DFT results

## PdLa2Ge3 [Imm2]
DFT (r2SCAN) results
states at the Fermi level per eV per atom of its element (La 5d): 0.59
states at the Fermi level per eV per atom of its element (La 4f): 0.064
states at the Fermi level per eV per atom of its element (Pd 4d): 0.15
states at the Fermi level per eV per atom of its element (Ge 4s): 0.030
states at the Fermi level per eV per atom of its element (Ge 4p): 0.16

## MnNiMg14O16 [Pmmm]
r2SCAN+U results
hole mass (along a): 1.1 m_e
hole mass (along b): 5.3 m_e
hole mass (along c): 42 m_e

## CsRb2Mo3F12 [R-3m]
r2SCAN+U results
effective density of valence states at 300 K: 1.2e+21 per cm³
distance to the next valence band of its spin: 0.00 eV
distance to the valence top of the other spin: 2.72 eV

## L12 Ni3Pd [Pm-3m]
DFT (r2SCAN) results
absorption of a small sphere in water (400 to 700 nm): 14 μm²/μm³
absorption of a small sphere in water (700 to 1350 nm): 3.2 μm²/μm³